Computed values

According to rev-vdW-DF2, tetragonal potassium lithium barium hydride (KLiBaH4) in I4mm has a net magnetic moment of 0.00 μB/atom.
At the r²SCAN+rVV10 level, cubic intermetallic La3Th in Pm-3n shows a density of 7.89 g/cm³, a cohesive energy of 4.60 eV/atom and a states at Fermi level of 1.847 per eV per atom.
At the r²SCAN with independent particles and HSE06's gap, where absorption reaches 1 per μm level, tetragonal potassium calcium tantalum sulfide (KCa4Ta3S12) in I-42d (remark: by direct transitions alone, 0.05 eV above the indirect gap) shows a photon energy at which absorption reaches 1 per μm of 3.37 eV.
According to r²SCAN+D4, orthorhombic CuHgSCl in Pmma has a density-of-states mass of the electrons of 0.40 mₑ, an electrons' least distance to the next band, among the states near their edge of 0.73 eV, an electron mass in the lightest direction of 0.31 mₑ, an electron mass in the heaviest direction of 0.66 mₑ, an electrons' distance to the next band at their edge of 0.87 eV and a density-of-states mass of the holes of 3.57 mₑ.